Co$_2$Rh$_3$Ru (No. 156), (11$\bar{2}$0)-oriented surface, 6.6 Å thick by DFT-r2SCAN => magnetic moment 1.0 Bohr magnetons per atom
V$_3$NbSe$_8$ (No. 44) by HSE06+D3(BJ) => max. atomic spin moment m$_s$ 1.667 μ_B
Ga$_2$AuAg$_7$Sb (No. 8) by DFT (LDA) => average volume per atom 17 Å³/atom
In$_3$Pt$_2$RhMg$_3$ (No. 157), Pt$_\text{Rh}$ (q = 0), pure-element reservoirs, 54-atom supercell by DFT-PBEsol => formation enthalpy -0.3 eV
HfCo$_2$Si$_2$ (No. 139), Cu$_\text{Si}$, on 1 of 10 sublattice sites by AM05 (remark: doubtful: it includes the strain energy of another functional's geometry) => substitution energy E$_{sub}$ 2.4 eV
Ba$_3$O (No. 67) by DFT (LDA) => theoretical bandgap energy 0.0 eV
In2Al2P3As (Fmm2), neutral In interstitial, 32-atom cell by DFT-HSE06 (remark: doubtful) => theoretical width of the largest electronic gap close to E$_F$ 0.554 eV
AlScY$_2$O$_6$ (No. 12), Cl$_\text{O}$ (3-fold site), on 1 of 36 sublattice sites by mBEEF => total spin magnetic moment of the cell 1 μ_B, max. atomic spin moment m$_s$ 0.215 μ_B
In$_2$Sr$_8$P (No. 2), V$_\text{Sr}$ (q = 0) (8-fold site), supercell size: 33 atoms by TASK => near-Fermi-level density of states (DOS, window half-width ≈ 0.4 eV) 0.674 states/eV per atom
Ti$_4$C$_3$Bi (No. 194), As$_\text{Bi}$, As doping level: 25% by DFT (LDA) => near-Fermi-level density of states (DOS, window half-width ≈ 0.4 eV) 0.454 states/eV per atom
LiNbO3-type ZnSnO3 (R3c) by HSE12s => theoretical width of the largest electronic gap close to E$_F$ 3.600 eV, theoretical energy separation between the highest filled and lowest empty states 3.600 eV [experimental value: band gap = 3.4 eV]
ordered Ga$_{0.875}$Al$_{0.125}$P$_{0.375}$As$_{0.625}$ (No. 8), N$_\text{P}$ (site 3 of 3), on 1 of 6 sublattice sites by DFT-HSE06 => theoretical width of the largest electronic gap close to E$_F$ 1.075 eV, theoretical energy separation between the highest filled and lowest empty states 1.075 eV
Ga$_5$Co$_4$Ca$_2$Ge (No. 1), two widely spaced dopants by r2SCAN+rVV10 => near-Fermi-level density of states (DOS, window half-width ≈ 0.4 eV) 0.591 states/eV per atom, pair association energy (negative favors association) -0.164 eV
SiC (P3m1), Nb substituting for Si (site 3 of 5), 1 in 35 by BEEF-vdW => total spin magnetic moment of the cell 1.002 μ_B, max. atomic spin moment m$_s$ 0.570 μ_B
FeBe$_{12}$ (No. 139), Ti$_\text{Fe}$, on 1 of 4 sublattice sites by DFT-PBEsol => substitution energy E$_{sub}$ -0.6 eV
Al$_5$In$_2$As$_6$Sb (No. 8), Sn$_\text{Al}$ (site 1 of 5), on 1 of 10 sublattice sites by r2SCAN+SOC (remark: doubtful: it includes the strain energy of another functional's geometry) => substitution energy E$_{sub}$ 1.8 eV
inverse trirutile Cr2WO6 (P42/mnm), neutral W-on-Cr antisite, 36-atom cell, from the pure elements by DFT-r2SCAN (remark: not the ground state) => formation enthalpy 1.8 eV
Cu$_8$Sb (No. 139) by DFT-r2SCAN => formation energy per atom 0.1 eV atom⁻¹
Al$_6$Ag (No. 139) by DFT-r2SCAN => near-Fermi-level density of states (DOS, window half-width ≈ 0.4 eV) 0.302 states/eV per atom
GaZnMn$_2$ (No. 123), B$_\text{i}$ (q = 0), pure-element reservoirs, 32-atom supercell by DFT-PBEsol => formation enthalpy 0.6 eV
ZrHfCN (No. 99), V$_\text{N}$ (q = 0) (next to 2 Hf and 4 Zr), supercell size: 48 atoms by DFT-r2SCAN => near-Fermi-level density of states (DOS, window half-width ≈ 0.4 eV) 0.216 states/eV per atom
Sc$_2$MgO (No. 160), (11$\bar{2}$0)-oriented surface, 6.4 Å thick by DFT-PBEsol => surface formation energy 1.2 J/m2
La2OS2 (Cmc21), (010) surface, 22.9 Å film by DFT-HSE06 => surface formation energy 0.8 J/m2
ordered Ge$_{0.5}$Sn$_{0.5}$O$_2$ (No. 109) by WC => formation energy per atom -1.6 eV atom⁻¹
Pd2SeTeS2 (P1) by rVV10 => near-Fermi-level density of states (DOS, window half-width ≈ 0.4 eV) 0.246 states/eV per atom
ordered NaAlS$_{0.5}$Se$_{1.5}$ (No. 5), V$_\text{Se}$ (q = 0) (site 2 of 2), supercell size: 48 atoms by DFT-HSE06 => theoretical width of the largest electronic gap close to E$_F$ 3.402 eV, theoretical energy separation between the highest filled and lowest empty states 3.402 eV
Mg4Zn3 (P63/m), (0001) surface, 9.2 Å film by optB88-vdW => vacuum work function 3.4 eV
FeAsO$_4$ (ferric arsenate) (No. 5), Co$_\text{Fe}$, on 1 of 4 sublattice sites by DFT-HSE06 (remark: doubtful) => theoretical width of the largest electronic gap close to E$_F$ 3.361 eV
In$_4$AgAu (No. 123), V$_\text{Ag}$ (q = 0), pure-element reservoirs, 24-atom supercell by r2SCAN+SOC (remark: doubtful: it includes the strain energy of another functional's geometry) => formation enthalpy 0.6 eV
Cu$_3$Pt$_2$Co$_2$ (No. 160), Ni$_\text{Pt}$ (next to 3 Co, 3 Cu and 6 Pt), Ni doping level: 25% by DFT-r2SCAN => unit-cell parameter a 2.611 angstrom, unit-cell parameter c 44.16 angstrom, mean distance between the dopant and its 12 nearest neighbours 2.544 angstrom, relative change in volume per atom -3.065 %
CrAg$_2$O$_2$ (No. 164) by DFT-HSE06 => near-Fermi-level density of states (DOS, window half-width ≈ 0.2 eV) 0.215 states/eV per atom, spin polarization ratio near the Fermi energy 75.22 %, max. atomic spin moment m$_s$ 2.555 μ_B
Y$_5$S$_6$ (No. 12), (010)-oriented surface, 17.3 Å thick by DFT-r2SCAN => vacuum work function 2.8 eV